Simulation summary

| Formula | Space group | System | Method | Calculated band-gap energy [eV] | expt. |
|---|---|---|---|---|---|
| MgCu2GeSe4 | I-42m | +3% uniaxial strain along [001] | GW (G0W0 from HSE06) | 1.21 | - |
| zinc-blende GaN | F-43m | - | HSE06 | 3.00 | band gap = 3.3 eV (zincblende, 0 K) |
| NbFeAs | F-43m | - | HSE06 | 1.38 | - |
| Ca3ZnO4 | Cmmm | - | HSE06 | 4.54 | - |